DFT results

Formula  Space group  System  Functional  Remark  Result
sillimanite (Al$_2$SiO$_5$)  -  point defect H$_{O}$ (next to 1 Al and 1 Si), 1 in 20  GGA-PBEsol  -  net μ$_{spin}$ per cell 1 μ_B; max. atomic spin moment m$_s$ 0.087 μ_B
KP  P212121  Si substituting for P (6-fold site), 1 in 16  TM  -  net μ$_{spin}$ per cell 1 μ_B; max. atomic spin moment m$_s$ 0.150 μ_B
K$_3$InBr$_4$  I4/mmm, #139  neutral point defect Vac$_{Br}$ (next to 1 In and 5 K), 32-atom cell  r2SCAN meta-GGA  -  net μ$_{spin}$ per cell 1 μ_B; max. atomic spin moment m$_s$ 0.263 μ_B
Te4O9  R-3  Sb substituting for Te (6-fold site), 1 in 8  HSE06+D3(BJ)  doubtful  net μ$_{spin}$ per cell 0.250 μ_B; max. atomic spin moment m$_s$ 0.017 μ_B
CaSiN2  I-42d  Bi substituting for Si, 1 in 16  GGA-PBEsol  -  net μ$_{spin}$ per cell 1 μ_B; max. atomic spin moment m$_s$ 0.145 μ_B
silver bismuth tungstate  C2/m, #12  neutral point defect H$_{i}$, 24-atom cell  GGA-PBEsol  -  net μ$_{spin}$ per cell 1 μ_B
Zn3Ta2O8  C2/c  Co substituting for Zn (site 1 of 2), 1 in 6  optB88-vdW  -  net μ$_{spin}$ per cell 3 μ_B; max. atomic spin moment m$_s$ 2.517 μ_B
6H hexagonal perovskite Ba$_3$SrTa$_2$O$_9$  -  neutral point defect Sr$_{Ta}$, 30-atom cell  DFT-LDA  -  net μ$_{spin}$ per cell 3 μ_B; max. atomic spin moment m$_s$ 0.899 μ_B
K$_8$Au$_2$TeCl$_5$  Cmmm, #65  far pair  r2SCAN meta-GGA  -  net μ$_{spin}$ per cell 2 μ_B; max. atomic spin moment m$_s$ 0.669 μ_B
La$_4$Ti$_3$O$_{12}$  R$\bar{3}$, #148  point defect Bi$_{Ti}$ (site 2 of 2), 1 in 6  r2SCAN meta-GGA  -  net μ$_{spin}$ per cell 1 μ_B; max. atomic spin moment m$_s$ 0.182 μ_B
BaLa$_4$FeCu$_4$O$_{13}$  P4/m, #83  neutral point defect Vac$_{O}$ (next to 2 Fe), 46-atom cell  GGA-PBEsol  doubtful  net μ$_{spin}$ per cell 7.258 μ_B
CdHg$_4$Zn$_3$Te$_8$  Cmm2, #35  neutral point defect Hg$_{i}$, 32-atom cell  r2SCAN meta-GGA  doubtful  net μ$_{spin}$ per cell 0.250 μ_B; max. atomic spin moment m$_s$ 0.071 μ_B
CuCNS  P63mc  Be substituting for Cu, 1 in 8  optPBE-vdW  doubtful: the moment doesn't fit the electron count, so bands are partly filled on this k-mesh  net μ$_{spin}$ per cell 0.516 μ_B; max. atomic spin moment m$_s$ 0.069 μ_B
MgSc$_5$Zn$_4$  P4/mmm, #123  point defect Ti$_{Sc}$ (site 3 of 3), 1 in 20  GGA-PBEsol  doubtful  net μ$_{spin}$ per cell 1.202 μ_B
LiCuAl$_2$Se$_4$  I$\bar{4}$2m, #121  point defect Ge$_{Al}$, 1 in 8  GGA-PBEsol  doubtful  net μ$_{spin}$ per cell 0.091 μ_B; max. atomic spin moment m$_s$ 0.014 μ_B
double perovskite strontium aluminum tantalate  -  point defect In$_{Sr}$, 1 in 8  GGA-PBEsol  -  net μ$_{spin}$ per cell 1 μ_B; max. atomic spin moment m$_s$ 0.427 μ_B